DFT results

Na₃Cu₂US₆ in C2/m, No. 12 was studied in r²SCAN, where its Cu local moment equals 0.20 Bohr magnetons and its U local moment equals -0.12 Bohr magnetons.